Computed values

formula & space group & case & method & remark & isotropic ¹⁷⁷Hf hyperfine coupling a [MHz] & axial ¹⁷⁷Hf hyperfine coupling b (A∥ = a + 2b) [MHz] \\
\hline
m-HfO2 & - & Nb-F pair (Nb_Hf–F_i), charge +1, spin 1/2, about C1 symmetry, nucleus: Hf with 7 O at 2.04 to 2.24 Å, 4.23 Å from the atom with the most spin & r2SCAN on HSE06 geometries & the isotropic part lacks core polarization & 10.9 & 2.56 \\
ordered Hf0.5Zr0.5O2 & Pc, #7 & Al-W pair (AlZr–WHf), polar orthorhombic phase, Hf and Zr in alternate (001) planes, charge -1, spin 1, about C1 symmetry, nucleus: Hf with 7 O at 2.05 to 2.25 Å, 3.53 Å from the atom with the most spin & DD-PBE0 on HSE06 geometries & hardly checked against measurements for such a metal; the isotropic part lacks core polarization & 4.80 & 0.31 \\